[PBEsol with the dimer method] Tl knocked out of GaAs at −0.2% strain: return barrier = 0.115 eV
[PBEsol with the dimer method] ballistically displaced Tl in GaSb subjected to +0.3% strain: return barrier = 0.569 eV
[PBEsol with the dimer method] ballistically displaced Tl in InSb subjected to −2.5% strain: return barrier = 0.995 eV
[PBEsol with the dimer method] ballistically displaced Al in GaAs subjected to +2.2% strain: return barrier = 0.414 eV